First-principles data

monoclinic HfO2 (P21/c), Sn on Hf's site next to interstitial H, net spin 1 μB at charge 0 and 0 μB at charge -1, in a metastable form at charge 0; DFT-HSE06 (remark: one charge is never the lowest (negative U); it has rearranged away from the named sites; the host also self-traps holes; such energies were too low in their lab check); vertical luminescence energy for valence-band hole capture, initial defect charge -1 1.03 eV; optical ionization energy (vertical) for hole detrapping from charge 0 4.53 eV